First-principles data

ZnMg₄Se₅ (space group #160) was studied in r2SCANh, where its formation energy per atom equals -1.38 eV per atom.

Within r²SCAN, GaCuZr (space group #194) is found to have a shear elastic modulus of 74 GPa and a Young's modulus of elasticity of 187 GPa.

Within a learned potential, quasi-harmonic to first order, on a structure that the potential relaxed and DFT didn't, half-Heusler ZrIrAs (space group F-43m) is found to have a thermal expansion coefficient along the c axis at 300 K from a machine-learned potential of 6.2 10⁻⁶/K.

BCl3 (space group P63/m) (scheme: MBD, parts: molecules) was studied in HSE06+TS, where its HSE06+TS lattice energy equals 34.0 kJ/mol.